Calculated properties

Crystal  Space group  Method  Result
ZrTiSnC  P-3m1  r²SCAN  magnitude of C_Q(Ti) 10.9 MHz; Ti NQR frequency ν_NQR (highest line) 2.33 MHz; Sn-site V_zz -30.8 ×10²¹ V/m²; asymmetry parameter of the electric field gradient at Sn 0.00
CsHfPS5  P-1  r²SCAN+rVV10  electron effective mass m_n* (density of states) 3.7 m_0; effective density of states in the conduction band at 300 K 1.8e+20 cm⁻³; E_CB2 − E_CB1 0.35 eV; hole effective mass 3.0 m_0; valence band DOS mass 3.6 m_0; effective density of states at the valence band edge at 300 K 1.7e+20 cm⁻³